{"formula": "Zr7Mo", "sg": "P4/mmm", "xc": "PET-OMAD-S (machine-learned potential)", "bulk modulus [GPa]": 92}
{"formula": "LuMoFe", "sg": "Imma", "xc": "SevenNet-0 (machine-learned potential)", "bulk modulus [GPa]": 124}
{"formula": "Pt2NiAuAl6", "sg": "No. 156", "xc": "MACE-MPA-0 (machine-learned potential)", "bulk modulus [GPa]": 144}
{"formula": "CdLaAu2Zn2", "sg": "No. 12", "case": "in the MgLaAu2Zn2 lattice", "xc": "DFT-PBEsol", "bulk modulus [GPa]": 95}
{"formula": "ordered Hf0.5Ti0.5Cl3", "sg": "No. 225", "xc": "DFT (r2SCAN)", "bulk modulus [GPa]": 43}
{"formula": "Co4Cu", "sg": "No. 87", "xc": "MACE-MPA-0 (machine-learned potential)", "bulk modulus [GPa]": 178}
{"formula": "CsAgAu2Se2", "sg": "No. 15", "xc": "SevenNet-l3i5 (machine-learned potential)", "bulk modulus [GPa]": 7}
{"formula": "LaY4LuO9", "sg": "No. 8", "xc": "SevenNet-0 (machine-learned potential)", "bulk modulus [GPa]": 132}
{"formula": "Ag2FeCuAs2O8", "sg": "No. 81", "xc": "DFT (r2SCAN)", "bulk modulus [GPa]": 61}
{"formula": "RhCu11", "sg": "C2/m", "xc": "DFT (r2SCAN)", "bulk modulus [GPa]": 171}
{"formula": "TiMn4Mo", "sg": "No. 216", "xc": "PET-OMat-S (machine-learned potential)", "bulk modulus [GPa]": 205}
{"formula": "Hf3Mn2Pd", "sg": "No. 123", "xc": "SevenNet-0 (machine-learned potential)", "bulk modulus [GPa]": 158}